Simulation summary

Crystal & Symmetry & System & Method & Remark & Result \\
\hline
PdPt₃Sn₄Ti₄ & P4̄3m & - & rSCAN & - & hole mass (harmonic mean over directions) 0.755 m_e \\
ordered Ta₀.₂Nb₀.₈N & Amm2 & - & PBE & doubtful: it includes the strain energy of another functional's geometry & formation energy -1.16 eV per atom \\
ordered In₀.₂₅Ga₀.₇₅S & P3m1 & Te_{S} (site 2 of 4), 1 of 16 replaced & HSE06 & - & calculated widest gap near the Fermi level 2.085 eV; calculated gap between filled and empty levels 2.085 eV \\
O₂Ti & - & (110) thin film, slab thickness of about 8 Å & RPBE & - & electron affinity 3.97 eV \\